Calculated properties

Compound & Case & Method & Remark & log10 k_fwd (s⁻¹) at 200 °C & log10 k_fwd (s⁻¹) at 300 °C & log10 k_fwd (s⁻¹) at 400 °C \\
\hline
reaction Rh(CH2CHCHCH2)(Cp)* → Rh(CH2CHCCH2)(Cp)* + H* on Rh(111) precovered with 7.6 CO per nm² & slab cell with a surface area of 1.57 nm² & harmonic transition-state theory on rev-vdW-DF2 & this method missed its lab check on clean surfaces' barriers; an adsorbate's ring lies on the surface, and has nearly left its metal; may be too fast, as any rise to the separated fragments isn't counted & 0.6 & 2.8 & 4.3 \\